Formula  Symmetry  System  measured  Theory  Result
In2AlGaP4  Cm  (010) surface, 4.0 Å film  bulk Al0.25Ga0.25In0.5P (alloy, F-43m): band gap = 2.25 eV (disordered alloy, at direct-indirect crossover composition)  r2SCAN  calculated electronic band gap 2.25 eV
Pt2Si3  P63/mmc  (0001) surface, 18.0 Å film  -  PBEsol  E$_{surf}$ 1.34 J/m^2
BaCaW2O8  I-4  -  -  PBEsol  lattice parameter a 5.449 Å; cell length c 11.87 Å
TaW$_3$Si$_8$  Fmmm  Al substitutional on Si (next to 5 Si, 1 Ta and 4 W), 1 in 16  -  PBE  energy of substitution 0.27 eV